{"compound": "first transition state in the aqueous cleavage of the Sn-O bond of SnF3-OSi(OH)3 (a cluster model of a silicate of Sn) by HCl", "system": "3 further explicit waters, etchant at 1 mol/L, its parts already together, a path on which the metal first binds the new group; at this point: Sn-Cl forms", "method": "B3LYP-D4/C-PCM", "Sn-O distance (bond to the leaving group) [Å]": 1.978, "magnitude of the imaginary frequency [cm-1]": 104, "Sn-Cl distance (forming bond) [Å]": 2.987, "angle between the forming bond and the bond to the leaving group [degrees]": 86}
{"compound": "the gas-phase protolysis Sn(N(CH3)2)4 + CH3OH → Sn(N(CH3)2)3(CH3O) + HN(CH3)2", "method": "ωB97X-D3(BJ)", "Sn-O distance (new bond in the first product) [Å]": 1.96, "Sn-O Mayer bond order (new bond in the first product)": 0.86, "Hirshfeld charge on the Sn in the first product [e]": 0.69, "H-N distance (new bond in the second product) [Å]": 1.01, "H-N Mayer bond order (new bond in the second product)": 0.98}